{"compound": "tetragonal copper dialuminide", "space_group": "I4/mcm", "system": "argon hopping between interstitial positions, slowest axis, ∥ (001) plane", "method": "RPBE + harmonic transition-state theory on rescaled r2SCAN geometries and vibrations", "remark": "not checked against measurements; the small cell strains the interstitial, raising its energy; the small cell strains the saddle, raising its energy; one saddle of the network is mostly a move of host atoms, with an assumed prefactor; most of the impurity would be trapped at vacancies, so a measured diffusivity would be lower", "log10 of the diffusivity in m²/s (100 °C)": -27.7, "log10 of the diffusivity in m²/s (400 °C)": -18.3, "log10 of the diffusivity in m²/s (800 °C)": -13.9, "activation energy of diffusion (Arrhenius slope at 400 °C) [eV]": 1.56, "log10 of the diffusion prefactor D0 in m²/s (400 °C)": -6.6}
{"compound": "tetragonal titanium monoaluminide", "space_group": "P4/mmm", "system": "nitrogen hopping between interstitial positions, direction of maximum diffusivity, which lies in the (001) plane", "method": "RPBE + harmonic transition-state theory on rescaled r2SCAN geometries and vibrations", "remark": "not checked against measurements; run without spin, though r2SCAN would give the crystal moments; reaching this path from the most stable site may cost more", "log10 of the diffusivity in m²/s (100 °C)": -32.9, "log10 of the diffusivity in m²/s (400 °C)": -21.0, "log10 of the diffusivity in m²/s (800 °C)": -15.5, "activation energy of diffusion (Arrhenius slope at 400 °C) [eV]": 1.98, "log10 of the diffusion prefactor D0 in m²/s (400 °C)": -6.2}
{"compound": "hexagonal titanium", "space_group": "P63/mmc", "system": "hydrogen hopping between interstitial positions, slowest diffusion direction, almost isotropic, tunneling neglected", "method": "PBEsol + harmonic transition-state theory on rescaled r2SCAN geometries and vibrations", "remark": "the same calculation in r2SCAN missed its lab check on activation energies", "log10 of the diffusivity in m²/s (100 °C)": -13.9, "log10 of the diffusivity in m²/s (400 °C)": -10.4, "log10 of the diffusivity in m²/s (800 °C)": -8.8, "activation energy of diffusion (Arrhenius slope at 400 °C) [eV]": 0.58, "log10 of the diffusion prefactor D0 in m²/s (400 °C)": -6.1}
{"compound": "single N atom inserted into amorphous Ti37Al27C36", "system": "avg. over cells, w/o tunneling", "method": "r2SCAN + harmonic transition-state theory", "remark": "not checked against measurements; the glass itself settled at a site, which makes this unsure; for H in metallic glasses such barriers are mostly above the measured ones; a learned potential made the glass; may be off by several orders of magnitude", "log10 of the diffusivity in m²/s (25 °C)": -35.4, "log10 of the diffusivity in m²/s (100 °C)": -29.6, "log10 of the diffusivity in m²/s (400 °C)": -19.4}
{"compound": "NiAl", "space_group": "Pm-3m", "system": "N migration by the interstitial mechanism", "method": "r2SCAN + harmonic transition-state theory", "remark": "not checked against measurements", "log10 of the diffusivity in m²/s (100 °C)": -13.2, "log10 of the diffusivity in m²/s (400 °C)": -10.3, "log10 of the diffusivity in m²/s (800 °C)": -9.0, "activation energy of diffusion (Arrhenius slope at 400 °C) [eV]": 0.47, "log10 of the diffusion prefactor D0 in m²/s (400 °C)": -6.8}
{"compound": "Ru", "space_group": "P63/mmc", "system": "C migration by the interstitial mechanism, in the slowest direction, within the (001) plane", "method": "r2SCAN + harmonic transition-state theory", "remark": "this method missed its lab check on diffusivities", "log10 of the diffusivity in m²/s (100 °C)": -27.2, "log10 of the diffusivity in m²/s (400 °C)": -17.8, "log10 of the diffusivity in m²/s (800 °C)": -13.4, "activation energy of diffusion (Arrhenius slope at 400 °C) [eV]": 1.56, "log10 of the diffusion prefactor D0 in m²/s (400 °C)": -6.1}
{"compound": "hexagonal molybdenum monophosphide", "space_group": "P-6m2", "system": "hydrogen hopping between interstitial positions, ∥ (001) plane, direction of lowest diffusivity, no quantum tunneling", "method": "RPBE + harmonic transition-state theory on rescaled r2SCAN geometries and vibrations", "remark": "not checked against measurements", "log10 of the diffusivity in m²/s (100 °C)": -28.1, "log10 of the diffusivity in m²/s (400 °C)": -18.1, "log10 of the diffusivity in m²/s (800 °C)": -13.5, "activation energy of diffusion (Arrhenius slope at 400 °C) [eV]": 1.66, "log10 of the diffusion prefactor D0 in m²/s (400 °C)": -5.7}
{"compound": "single B atom inserted into amorphous Ta2N", "system": "avg. over cells, w/o tunneling", "method": "RPBE + harmonic transition-state theory on rescaled r2SCAN geometries and vibrations", "remark": "not checked against measurements; an unconverged hop may be higher; for H in metallic glasses such barriers are mostly above the measured ones; a learned potential made the glass; may be off by several orders of magnitude", "log10 of the diffusivity in m²/s (25 °C)": -56.2, "log10 of the diffusivity in m²/s (100 °C)": -46.3, "log10 of the diffusivity in m²/s (400 °C)": -28.5}
{"compound": "CoAl", "space_group": "Pm-3m", "system": "O migration by the interstitial mechanism", "method": "r2SCAN+rVV10 + harmonic transition-state theory on rescaled r2SCAN geometries and vibrations", "remark": "not checked against measurements; run without spin, though r2SCAN would give the crystal moments; the barrier differs much at the rougher settings that chose the path; most of the impurity would be trapped at vacancies, so a measured diffusivity would be lower", "log10 of the diffusivity in m²/s (100 °C)": -13.6, "log10 of the diffusivity in m²/s (400 °C)": -10.8, "log10 of the diffusivity in m²/s (800 °C)": -9.5, "activation energy of diffusion (Arrhenius slope at 400 °C) [eV]": 0.46, "log10 of the diffusion prefactor D0 in m²/s (400 °C)": -7.3}
{"compound": "cubic trinickel silicide", "space_group": "Pm-3m", "system": "fluorine hopping between interstitial positions", "method": "r2SCAN + harmonic transition-state theory", "remark": "not checked against measurements; most of the impurity would be trapped at vacancies, so a measured diffusivity would be lower", "log10 of the diffusivity in m²/s (100 °C)": -20.0, "log10 of the diffusivity in m²/s (400 °C)": -13.8, "log10 of the diffusivity in m²/s (800 °C)": -10.9, "activation energy of diffusion (Arrhenius slope at 400 °C) [eV]": 1.04, "log10 of the diffusion prefactor D0 in m²/s (400 °C)": -6.0}
{"compound": "RhAl", "space_group": "Pm-3m", "system": "Cl migration by the interstitial mechanism", "method": "r2SCAN+rVV10 + harmonic transition-state theory on rescaled r2SCAN geometries and vibrations", "remark": "not checked against measurements; the small cell strains the interstitial, raising its energy; the small cell strains the saddle, raising its energy; most of the impurity would be trapped at vacancies, so a measured diffusivity would be lower", "log10 of the diffusivity in m²/s (100 °C)": -12.3, "log10 of the diffusivity in m²/s (400 °C)": -9.9, "log10 of the diffusivity in m²/s (800 °C)": -8.8, "activation energy of diffusion (Arrhenius slope at 400 °C) [eV]": 0.40, "log10 of the diffusion prefactor D0 in m²/s (400 °C)": -6.9}
{"compound": "single N atom inserted into amorphous Ti42Si8N50", "system": "avg. over cells, w/o tunneling", "method": "PBEsol + harmonic transition-state theory on rescaled r2SCAN geometries and vibrations", "remark": "not checked against measurements; the glass itself settled at a site, which makes this unsure; a most stable site has a host atom moved to another place, and a lower one may have been missed; exchange with the host's own atoms wasn't searched, and may be easier; for H in metallic glasses such barriers are mostly above the measured ones; a learned potential made the glass; may be off by several orders of magnitude", "log10 of the diffusivity in m²/s (25 °C)": -58.9, "log10 of the diffusivity in m²/s (100 °C)": -48.4, "log10 of the diffusivity in m²/s (400 °C)": -29.7}
{"compound": "orthorhombic titanium disilicide", "space_group": "Fddd", "system": "hydrogen hopping between interstitial positions, no tunneling, with a the shortest axis and c the longest, in the fastest direction, along [010]", "method": "PBEsol + harmonic transition-state theory on rescaled r2SCAN geometries and vibrations", "remark": "not checked against measurements", "log10 of the diffusivity in m²/s (100 °C)": -12.4, "log10 of the diffusivity in m²/s (400 °C)": -9.6, "log10 of the diffusivity in m²/s (800 °C)": -8.2, "activation energy of diffusion (Arrhenius slope at 400 °C) [eV]": 0.48, "log10 of the diffusion prefactor D0 in m²/s (400 °C)": -6.0}
{"compound": "cubic nickel", "space_group": "Fm-3m", "system": "carbon hopping between interstitial positions, spin-polarized, FM order", "method": "r2SCAN + harmonic transition-state theory on rescaled RPBE geometries and vibrations", "remark": "the same calculation in RPBE missed its lab check on diffusivities; this functional tends to overestimate metals' moments", "log10 of the diffusivity in m²/s (100 °C)": -28.7, "log10 of the diffusivity in m²/s (400 °C)": -18.4, "log10 of the diffusivity in m²/s (800 °C)": -13.6, "activation energy of diffusion (Arrhenius slope at 400 °C) [eV]": 1.73, "log10 of the diffusion prefactor D0 in m²/s (400 °C)": -5.4}
{"compound": "hexagonal titanium diboride", "space_group": "P6/mmm", "system": "oxygen hopping between interstitial positions, along [001], the slowest diffusion direction", "method": "PBEsol + harmonic transition-state theory on rescaled r2SCAN geometries and vibrations", "remark": "not checked against measurements; most of the impurity would be trapped at vacancies, so a measured diffusivity would be lower", "log10 of the diffusivity in m²/s (100 °C)": -20.5, "log10 of the diffusivity in m²/s (400 °C)": -13.9, "log10 of the diffusivity in m²/s (800 °C)": -10.8, "activation energy of diffusion (Arrhenius slope at 400 °C) [eV]": 1.11, "log10 of the diffusion prefactor D0 in m²/s (400 °C)": -5.6}
{"compound": "tetragonal titanium trialuminide", "space_group": "I4/mmm", "system": "nitrogen hopping between interstitial positions, along [001], the slowest diffusion direction", "method": "r2SCAN + harmonic transition-state theory", "remark": "not checked against measurements", "log10 of the diffusivity in m²/s (100 °C)": -28.8, "log10 of the diffusivity in m²/s (400 °C)": -18.2, "log10 of the diffusivity in m²/s (800 °C)": -13.3, "activation energy of diffusion (Arrhenius slope at 400 °C) [eV]": 1.75, "log10 of the diffusion prefactor D0 in m²/s (400 °C)": -5.1}